Simulation summary

With PBE0, we obtain for Cs2PbZnF6 (space group P4mm) a net spin moment of 0.00 μB/atom.

With r²SCAN+rVV10, we obtain for MgSn₂Cl₆ (space group R3̄) a net spin moment of 0.00 μB/atom.

Calculations on KMgAlSb2 (space group I-4m2) with HSEsol yield a net spin moment of 0.00 μB/atom.

Calculations on KNaPtC₂ (space group P6₃mc) with DFT-r2SCAN yield a net spin moment of 0.00 μB/atom.

With DFT-r2SCAN, we obtain for Ga(NH₃)H₃ (ammonia gallane) (space group Pmn2₁) a net spin moment of 0.00 μB/atom.

Calculations on Ba₃SrF₈ (space group I4/mmm) with PBE0 yield a net spin moment of 0.00 μB/atom.

Calculations on Sr₃Fe₄O₈Cl₂ (space group C2/m) with DFT-r2SCAN yield a net spin moment of 0.00 μB/atom.

Calculations on Rb₂Au₃TlAs₂ (space group R3̄m) with r²SCAN+rVV10 yield a net spin moment of 0.00 μB/atom.